Calculated properties

According to r²SCAN, Au4Zr (Pnma, no. 62) (geometry optimized at the r²SCAN level, axis convention b < a < c) has a (ρ₀λ)_a, constant mean free path of 24.2 ×10⁻¹⁶ Ω m², a product of bulk resistivity and electron mean free path for current along b, with constant mean free path of 16.5 ×10⁻¹⁶ Ω m², a product of bulk resistivity and electron mean free path for current along c, with constant mean free path of 24.3 ×10⁻¹⁶ Ω m² and a resistivity × mean free path (constant MFP, based on direction-averaged conductivity) of 20.9 ×10⁻¹⁶ Ω m².
At the one-shot HSE06 on r²SCAN+rVV10 orbitals and geometries level, a vacuum-separated Hf0.5Zr0.5O2 (111) slab containing 5 cation layers and constructed from the monoclinic structure (space group P21/c) (alternately stacked Hf and Zr planes, 2 F replacing one O at a coverage of 4 substitution(s) per 49 Å² cell on each face) (remark: not checked against measurements; the k-mesh can miss a band edge) shows an ionization potential (IP) at the face with the higher vacuum level of 10.65 eV, an ionization energy of the surface with the lower vacuum level of 10.45 eV, an E_vac − E_CBM at the surface with the higher vacuum level of 5.05 eV, a lower-vacuum-level-side electron affinity of 4.85 eV and a theoretical energy band gap (counting any surface states) of 5.60 eV.
At the B3LYP-D4/C-PCM with no outer waters level, [ZrF(OH)4(H2O)]- (solvent: water) (distorted octahedral, S = 0) shows a length of the O–H bond to the most positive H atom of 0.971 Å, a zero-point vibrational energy (ZPVE) of 192.1 kJ mol⁻¹ and a CN_Zr of 6.
According to RPBE, Ru (P63/mmc) (in shear on (0001) along [1-100], other stresses relaxed) (remark: not checked against measurements) has an engineering shear strain γm corresponding to the stress maximum of 12.2 %.